GeSi3C3Sn in P3m1, neutral Si-on-Ge antisite (site 1 of 2), 48-atom cell by DFT (r2SCAN) => density of states within about 0.4 eV of the Fermi level 0.115 states/eV per atom